Computed values

YAP (YAlO3) | diffusion Monte Carlo on cohesion (with LDA's fixed nodes, against r2SCAN) | diffusion Monte Carlo correction to the cohesive energy: 0.06 eV per atom
La2MnNbO6 (P21/c) | r2SCAN meta-GGA | maximum local moment m_max: 4.09 μ_B | μ_0M_s: 0.35 T | min(E_non-FM) − E_FM: 10.8 meV per magnetic atom
AgRhS2 (R-3m) | r2SCAN+rVV10 | net spin moment: 0.0 μB per atom
LuHBr2 (Immm) | r2SCAN+rVV10 | mean atomic volume: 26 Å3/atom
LaPt5As (R-3m) | r2SCAN meta-GGA | ρ: 15.63 g/cm3 | cohesive energy (E_coh): 5.74 eV per atom | density of states at the Fermi level: 0.34 per eV per atom
Na4Au2O (I4/mmm) | HSE06 hybrid DFT | calculated VBM–CBM gap: 1.8 eV
MnRhP (P4/nmm) | r2SCAN+rVV10 | mean atomic volume: 14 Å3/atom
α-ZnP2O6 (C2/c) | r2SCAN meta-GGA | net spin moment: 0.0 μB per atom
Li2V3F8 (F222) | r2SCAN+rVV10 | calculated smallest valence-to-conduction band separation at the same k-point: 2.41 eV
RbKGe2Cl6 (P21) | r2SCAN+rVV10 | net spin moment: 0.0 μB per atom
ScTi2H4 (Fd-3m) | DFT (PBEsol) | ρ: 3.62 g/cm3 | density of states at the Fermi level: 0.71 per eV per atom
Zr2Mn3Co3Ir2 (Imm2) | r2SCAN meta-GGA | mean atomic volume: 15 Å3/atom